DFT results

Within MACE-MPA-0 (machine-learned potential), rhombohedral MgZnO2 (space group R-3m) (-1.5% biaxial strain parallel to (0001)) is found to have an energy relative to the unstrained cell of 4.797 meV/atom and a mean in-plane stress, positive in tension of -5.285 GPa.

Within CHGNet 0.3.0 (machine-learned potential), hexagonal ScMg2Se3F (space group P-6m2) (+1.5% biaxial strain parallel to (0001)) is found to have an energy relative to the unstrained cell of 2.478 meV/atom and a mean in-plane stress, positive in tension of 1.295 GPa.

monoclinic GeSi3O8 (space group C2) (+2% biaxial strain parallel to (001)) was studied in SevenNet-l3i5 (machine-learned potential), where its energy relative to the unstrained cell equals 2.010 meV/atom and its mean in-plane stress, positive in tension equals 1.013 GPa.

Within PBE+D3(BJ), rhombohedral Sb8Te9 (space group R-3m) (uniaxial strain ε = -2% along [11-20]) is found to have an energy relative to the unstrained cell of 1.983 meV/atom and a uniaxial stress, positive in tension of -1.029 GPa.